First-principles data

r2SCAN predicts that a V$_{2}$Sn(100) slab [I4/mmm] (8.1 Å thin film) has an average DOS within approximately ±0.2 eV of the Fermi level of 0.823 states/eV per atom.
HSE03 predicts that a CoGa$_{2}$Al$_{6}$(10$\bar{1}$0) slab [P$\bar{6}$2m] (11.8 Å thin film) has an average DOS within approximately ±0.2 eV of the Fermi level of 0.344 states/eV per atom.
WC gives an In$_{2}$Ge(110) slab [Fm$\bar{3}$m] (9.5 Å thin film) (remark: doubtful) an average DOS within approximately ±0.2 eV of the Fermi level of 0.556 states/eV per atom.
r2SCAN predicts that the (100) surface of SrPt2GaAl [I-4m2] (4.2 Å film) (remark: doubtful) has an average DOS within approximately ±0.2 eV of the Fermi level of 0.611 states/eV per atom.